Calculated properties

InTe, Pb substituting for In in a sheet, 25% Pb by DFT-PBE (remark: doubtful: the k-mesh, or the interpolation on it, may be too coarse) -> work function 4.44 eV
CuInP<sub>2</sub>Se<sub>6</sub> (P-31c), 2D sheet, 2 ML by PBE+D3 -> ionization potential 5.65 eV
CuAuIn<sub>2</sub> (Cmmm) by DFT-PBEsol -> formation energy -0.02 eV per atom
BN (P-6m2), C<sub>N</sub> (site 2 of 2), 1/18 substitution by r²SCAN+rVV10 -> net spin moment of the cell 0.999 μB, largest spin moment on one atom 0.315 μB
Li2Si (R-3m) by MACE-MPA-0 (machine-learned potential) -> volume 17.0 Å³ per atom
Mg2Zn2CdO5 (Cm) by PBE+D3(BJ) (remark: doubtful: it includes the strain energy of another functional's geometry) -> formation energy -1.83 eV per atom
1T-HfSe2 (P-3m1), Cl substituting for Se, 1 in 18 by PET-OMAD-S (machine-learned potential) (remark: doubtful: it includes the strain energy of another functional's geometry) -> substitution energy -0.70 eV
CoSbS (P213), neutral Sb-on-Co antisite, 24-atom cell, from the pure elements by MACE-MPA-0 (machine-learned potential) -> formation energy 2.61 eV